At the RPBE level, grain-boundary diffusion of Ta in the fcc Rh Σ5 (001) twist boundary (remark: the same calculation in r2SCAN missed its lab check) shows a migration barrier of the pair of substitutional Ta and a vacancy on Rh sites (along [310]) of 0.64 eV and a migration barrier of the pair of substitutional Ta and a vacancy on Rh sites (along [-130]) of 0.64 eV.